DFT results

Crystal, Space group, System, Theory, Remark, Result
ZrBi, "P4/nmm, tetragonal", -, SG4, -, density of states within about 0.2 eV of the Fermi energy 0.585 states/eV per atom; average Fermi velocity 5.254 10⁵ m/s; Hill shear modulus 46.87 GPa; Young's modulus (Voigt–Reuss–Hill average) 118.9 GPa; C11 132.4 GPa; C12 78.40 GPa
SmCd2, -, "(10-10)-cut slab, around 9 Å in thickness", r2SCAN meta-GGA, -, density of states within about 0.2 eV of the Fermi energy 1.555 states/eV per atom; DOS spin polarization near E_F 57.88 %; largest atomic spin magnetic moment 5.598 Bohr magnetons
Ga2Al, "P4/mmm, tetragonal", "(001) slab, t_film = 12.2 Å", DFT (PBEsol), doubtful, density of states within about 0.2 eV of the Fermi energy 0.352 states/eV per atom
LaCo4B4, P42/n, "(001) surface, 5.6 Å film", MS-PBEl, -, density of states within about 0.2 eV of the Fermi energy 0.718 states/eV per atom
TaNbC2, "R3m, rhombohedral", "(11-20) slab, t_film = 4.6 Å", DFT (PBEsol), -, density of states within about 0.2 eV of the Fermi energy 0.490 states/eV per atom
Rh3In, I4/mmm, "(100) surface, 5.9 Å film", DFT (PBEsol), -, density of states within about 0.2 eV of the Fermi energy 1.329 states/eV per atom
Ag6Al, "R-3, rhombohedral", "(0001) slab, t_film = 7.0 Å", r2SCAN meta-GGA, doubtful, density of states within about 0.2 eV of the Fermi energy 0.332 states/eV per atom
TaNi2S3, "P21/m, monoclinic", "freestanding sheet, 1-layer", HSE06+D3(BJ), -, density of states within about 0.2 eV of the Fermi energy 0.227 states/eV per atom
Ag3In, "I4/mmm, tetragonal", -, DFT (PBEsol), -, density of states within about 0.2 eV of the Fermi energy 0.316 states/eV per atom; average Fermi velocity 11.63 10⁵ m/s
Zr2CoGe2, "C2/m, monoclinic", "(010) slab, t_film = 3.9 Å", DFT (PBEsol), -, density of states within about 0.2 eV of the Fermi energy 1.077 states/eV per atom
LaSn, -, "(001)-cut slab, ~13 Å thick, outermost La replaced by Sr", DFT (PBEsol), -, density of states within about 0.2 eV of the Fermi energy 0.877 states/eV per atom
W2MoVO8, -, "(010)-cut slab, ~10 Å thick, indexed on the ordered crystal's axes, outermost O replaced by S", DFT (PBEsol), "doubtful: the cells may be in different spin or electronic states, so their differences needn't come from the stated change", density of states within about 0.2 eV of the Fermi energy 0.500 states/eV per atom; DOS spin polarization near E_F 3.26 %; largest atomic spin magnetic moment 0.921 Bohr magnetons
Sc6ZnBi2, "P-62m, hexagonal", "(10-10) slab, t_film = 6.7 Å", r2SCAN+D3(BJ)-ATM+SOC, -, density of states within about 0.2 eV of the Fermi energy 1.213 states/eV per atom
Ga8Al3, "C2/m, monoclinic", "(100) slab, t_film = 8.5 Å", r2SCAN+SOC, "doubtful: the cells may differ in a second way, such as a distortion that only some of them made, so their differences needn't come from the stated change", density of states within about 0.2 eV of the Fermi energy 0.312 states/eV per atom
VRuCoGa, "P4mm, tetragonal", "(110) slab, t_film = 4.2 Å", rev-vdW-DF2, -, density of states within about 0.2 eV of the Fermi energy 0.977 states/eV per atom; largest atomic spin magnetic moment 0.000 Bohr magnetons
PtBi2Se, "R-3m, rhombohedral", "(11-20) slab, t_film = 7.9 Å", TM, -, density of states within about 0.2 eV of the Fermi energy 0.576 states/eV per atom
V4Mo, "R-3m, rhombohedral", "(0001) slab, t_film = 17.4 Å", vdW-DF2, -, density of states within about 0.2 eV of the Fermi energy 1.500 states/eV per atom
Sr3NiAg, "C2/m, monoclinic", -, HSE06 hybrid DFT, -, density of states within about 0.2 eV of the Fermi energy 0.631 states/eV per atom
Hf2VS4Se2, "C2/m, monoclinic", "freestanding sheet, 2-layer slab", r2SCAN+D3(BJ), -, density of states within about 0.2 eV of the Fermi energy 0.178 states/eV per atom; DOS spin polarization near E_F 82.28 %; largest atomic spin magnetic moment 1.162 Bohr magnetons
Ca2PdIn, "P4/mmm, tetragonal", -, r2SCAN+SOC, -, density of states within about 0.2 eV of the Fermi energy 0.443 states/eV per atom; average Fermi velocity 6.997 10⁵ m/s
GdPdIn, P-62m, "(10-10) surface, 19.7 Å film", r2SCAN meta-GGA, -, density of states within about 0.2 eV of the Fermi energy 0.627 states/eV per atom; DOS spin polarization near E_F 8.22 %; largest atomic spin magnetic moment 7.292 Bohr magnetons
TiRh8, -, "(110)-cut slab, ~11 Å slab cut parallel to the {100} planes of the cubic parent structure", HISS, -, density of states within about 0.2 eV of the Fermi energy 0.755 states/eV per atom
LaPt2Zn2, I4/mmm, "(100) surface, 8.0 Å film", r2SCAN+SOC, doubtful, density of states within about 0.2 eV of the Fermi energy 0.445 states/eV per atom
WRuB4, "P-6m2, hexagonal", "(11-20) slab, t_film = 8.7 Å", HSE06 hybrid DFT, -, density of states within about 0.2 eV of the Fermi energy 0.245 states/eV per atom